DFT results

PbS2Sn [#14], In substituting for Pb, 1-in-8 replacement
functional: HSE06
remark: doubtful: it includes the strain energy of another functional's geometry
energy of substitution: 0.82 eV

S4V3 [#176], Ti substituting for vanadium, 1-in-12 replacement
functional: HSE06
energy of substitution: -0.84 eV

A15 Mo3Pt [Pm-3n], Bi substituting for Pt, 1 in 8
functional: r²SCAN
remark: doubtful
energy of substitution: 2.17 eV

Cd6SSe2Te3 [#8], Ga substituting for Cd (site 5 of 6), 1-in-18 replacement
functional: PET-MAD-S 1.6 (machine-learned potential)
energy of substitution: 0.82 eV